Formula; Case; Functional; Remark; Result
gaseous Ir(thd)(CO)2; name: dicarbonyl(2,2,6,6-tetramethyl-3,5-heptanedionato)iridium; ωB97M-V//ωB97X-D3(BJ); -; "ΔE_relax (cation, neutral geometry → cation geometry) -0.26 eV; E(anion, optimized) − E(anion, neutral geometry) -0.23 eV"
gaseous Ga(OMe)2; name: dimethoxogallium; ωB97M-V//ωB97X-D3(BJ); -; "ΔE_relax (cation, neutral geometry → cation geometry) -1.04 eV; E(anion, optimized) − E(anion, neutral geometry) -0.57 eV"
gaseous MoMe3; name: trimethylmolybdenum; ωB97M-V//ωB97X-D3(BJ); -; ΔE_relax (cation, neutral geometry → cation geometry) -0.22 eV
gaseous BCl3(NHMe2); name: trichloro(dimethylamine)boron; ωB97M-V//ωB97X-D3(BJ); -; adiabatic minus vertical energy of the cation (relaxed cation is a loose complex of fragments) -0.87 eV
gaseous CHCl3; name: trichloromethane; ωB97M-V//ωB97X-D3(BJ); -; ΔE_relax (cation, neutral geometry → cation geometry) -0.32 eV
gaseous CoBr; name: cobalt monobromide; ωB97M-V//ωB97X-D3(BJ); not a one-electron transition, so may not be a spectrum's first strong band; ΔE_relax (cation, neutral geometry → cation geometry) -0.03 eV
gaseous AlMe2(dmp); name: (3-dimethylaminopropyl)dimethylaluminium; ωB97M-V//ωB97X-D3(BJ); -; ΔE_relax (cation, neutral geometry → cation geometry) -1.01 eV
gaseous SeO; name: selenium monoxide; ωB97M-V//ωB97X-D3(BJ); -; "ΔE_relax (cation, neutral geometry → cation geometry) -0.12 eV; E(anion, optimized) − E(anion, neutral geometry) -0.13 eV"
gaseous Ir(allyl)(CO); name: (allyl)(carbonyl)iridium; ωB97M-V//ωB97X-D3(BJ); -; "ΔE_relax (cation, neutral geometry → cation geometry) -0.21 eV; E(anion, optimized) − E(anion, neutral geometry) -0.15 eV"
gaseous H2; name: hydrogen; ωB97M-V//ωB97X-D3(BJ); -; ΔE_relax (cation, neutral geometry → cation geometry) -1.05 eV
gaseous BH3(NH3); name: amminetrihydridoboron; ωB97M-V//ωB97X-D3(BJ); -; ΔE_relax (cation, neutral geometry → cation geometry) -1.47 eV
gaseous GeEt3Cl; name: chlorotriethylgermane; ωB97M-V//ωB97X-D3(BJ); -; ΔE_relax (cation, neutral geometry → cation geometry) -0.82 eV
gaseous SH(OEt); name: ethoxohydridosulfur; ωB97M-V//ωB97X-D3(BJ); -; ΔE_relax (cation, neutral geometry → cation geometry) -0.78 eV
gaseous ZrMe3; name: trimethylzirconium; ωB97M-V//ωB97X-D3(BJ); -; "ΔE_relax (cation, neutral geometry → cation geometry) -0.23 eV; E(anion, optimized) − E(anion, neutral geometry) -0.08 eV"
gaseous CClI3; name: chlorotriiodomethane; ωB97M-V//ωB97X-D3(BJ); -; "ΔE_relax (cation, neutral geometry → rearranged cation geometry) -0.24 eV; E(anion, optimized) − E(anion, neutral geometry) -0.60 eV"
gaseous ZnMe(OH); name: hydroxo(methyl)zinc; ωB97M-V//ωB97X-D3(BJ); -; ΔE_relax (cation, neutral geometry → cation geometry) -0.48 eV
gaseous MoCl2(OEt); name: dichloro(ethoxo)molybdenum; ωB97M-V//ωB97X-D3(BJ); -; "ΔE_relax (cation, neutral geometry → cation geometry) -0.67 eV; E(anion, optimized) − E(anion, neutral geometry) -0.71 eV"
gaseous ZrF2(NH2); name: amidodifluorozirconium; ωB97M-V//ωB97X-D3(BJ); -; "ΔE_relax (cation, neutral geometry → cation geometry) -0.20 eV; E(anion, optimized) − E(anion, neutral geometry) -0.03 eV"
gaseous SiCl3(OMe); name: trichloro(methoxy)silane; ωB97M-V//ωB97X-D3(BJ); -; ΔE_relax (cation, neutral geometry → cation geometry) -0.69 eV
gaseous PhNO2; name: nitrobenzene; ωB97M-V//ωB97X-D3(BJ); -; "ΔE_relax (cation, neutral geometry → cation geometry) -0.14 eV; E(anion, optimized) − E(anion, neutral geometry) -0.38 eV"
gaseous NbO(OMe)3; name: trimethoxooxoniobium; ωB97M-V//ωB97X-D3(BJ); -; ΔE_relax (cation, neutral geometry → cation geometry) -0.78 eV
gaseous TeO; name: tellurium monoxide; ωB97M-V//ωB97X-D3(BJ); -; "ΔE_relax (cation, neutral geometry → cation geometry) -0.06 eV; E(anion, optimized) − E(anion, neutral geometry) -0.10 eV"
gaseous GeMe3(OMe); name: methoxytrimethylgermane; ωB97M-V//ωB97X-D3(BJ); -; ΔE_relax (cation, neutral geometry → cation geometry) -0.46 eV
gaseous Y(OMe); name: methoxoyttrium; ωB97M-V//ωB97X-D3(BJ); -; ΔE_relax (cation, neutral geometry → cation geometry) -0.06 eV
gaseous Ga(OH); name: hydroxogallium; ωB97M-V//ωB97X-D3(BJ); -; ΔE_relax (cation, neutral geometry → cation geometry) -0.08 eV
gaseous TiF4(PMe3); name: tetrafluoro(trimethylphosphine)titanium; ωB97M-V//ωB97X-D3(BJ); -; "adiabatic minus vertical energy of the cation (relaxed cation is a loose complex of fragments) -1.79 eV; E(anion, optimized) − E(anion, neutral geometry) -0.84 eV"
gaseous AlF3(OMe2); name: (dimethyl ether)trifluoroaluminium; ωB97M-V//ωB97X-D3(BJ); -; adiabatic minus vertical energy of the cation (relaxed cation is a loose complex of fragments) -1.33 eV
gaseous TiCp(OMe)3; name: (cyclopentadienyl)trimethoxotitanium; ωB97M-V//ωB97X-D3(BJ); -; ΔE_relax (cation, neutral geometry → cation geometry) -0.66 eV
gaseous CrBr; name: chromium monobromide; ωB97M-V//ωB97X-D3(BJ); -; ΔE_relax (cation, neutral geometry → cation geometry) -0.07 eV
gaseous SbO2Cl; name: chlorodioxoantimony; ωB97M-V//ωB97X-D3(BJ); -; "ΔE_relax (cation, neutral geometry → cation geometry) -0.51 eV; E(anion, optimized) − E(anion, neutral geometry) -1.44 eV"
gaseous HfCpMe3; name: (cyclopentadienyl)trimethylhafnium; ωB97M-V//ωB97X-D3(BJ); -; ΔE_relax (cation, neutral geometry → cation geometry) -0.66 eV
gaseous RhCp(CO)(N2); name: carbonyl(cyclopentadienyl)(dinitrogen)rhodium; ωB97M-V//ωB97X-D3(BJ); -; ΔE_relax (cation, neutral geometry → cation geometry) -0.31 eV